With PBEsol+SOC, we obtain for Mn8SeTe7 (P3m1) (remark: not the ground state) a density of states within about 0.4 eV of the Fermi level of 0.776 states/eV per atom, a largest spin moment on one atom of 4.393 μB and a largest orbital moment on one atom, in size of 0.024 μB.